barium titanium niobium oxide (Ba$_2$TiNbO$_6$) (P4/mmm) / SevenNet-0 (machine-learned potential) / lowest optical phonon frequency at Γ (imaginary shown as negative): -139.4 1/cm
Pb$_7$S$_4$Se$_3$ (R$\bar{3}$m) / SevenNet-0 (machine-learned potential) / lowest optical phonon frequency at Γ (imaginary shown as negative): 20.10 1/cm
Al3As2Sb (Cm) / PET-OMAD-S (machine-learned potential) / lowest optical phonon frequency at Γ (imaginary shown as negative): 47.28 1/cm
CSi$_3$ (P3m1) / Tersoff (force field) / lowest optical phonon frequency at Γ (imaginary shown as negative): 201.2 1/cm
ordered In$_{0.2}$Al$_{0.8}$Sb (R3m) / PBEsol / lowest optical phonon frequency at Γ (imaginary shown as negative): 29.81 1/cm
Sb$_2$Se$_2$Te, 2D form, +1.5% in-plane biaxial strain / LDA / lowest optical phonon frequency at Γ (imaginary shown as negative): 50.21 1/cm
cubic sodium tetraselenoantimonate (I$\bar{4}$3m), +2% equibiaxial strain in (001), other strain components zero / PBEsol / lowest optical phonon frequency at Γ (imaginary shown as negative): 51.58 1/cm
Pb$_2$Au intermetallic (I4/mcm) / PET-MAD-S 1.6 (machine-learned potential) / lowest optical phonon frequency at Γ (imaginary shown as negative): 24.71 1/cm
Co3IrSi4 (R3) / MACE-MPA-0 (machine-learned potential) / lowest optical phonon frequency at Γ (imaginary shown as negative): 122.9 1/cm
cubic Laves phase CaAl$_2$, at 2 GPa / PBE+D4 / lowest optical phonon frequency at Γ (imaginary shown as negative): 186.3 1/cm
ordered Cd$_{0.5}$Hg$_{0.5}$Se (P3m1) / LDA / lowest optical phonon frequency at Γ (imaginary shown as negative): 25.72 1/cm
ordered In$_{0.5}$Ga$_{0.5}$As$_{0.5}$Sb$_{0.5}$ (P3m1), +1.5% shear deformation between [0001] and [1$\bar{1}$00] / PBEsol / lowest optical phonon frequency at Γ (imaginary shown as negative): 37.45 1/cm
wurtzite zinc telluride (P6$_3$mc) / PBEsol / lowest optical phonon frequency at Γ (imaginary shown as negative): 44.34 1/cm
AuNiPdSn intermetallic (P3m1) / PET-OMat-S (machine-learned potential) / lowest optical phonon frequency at Γ (imaginary shown as negative): 86.60 1/cm
Fe7CoPdNi5 (P4mm) / MACE-MPA-0 (machine-learned potential) / lowest optical phonon frequency at Γ (imaginary shown as negative): 43.81 1/cm
dipalladium silicide (Fm$\bar{3}$m) / PBEsol / lowest optical phonon frequency at Γ (imaginary shown as negative): 192.7 1/cm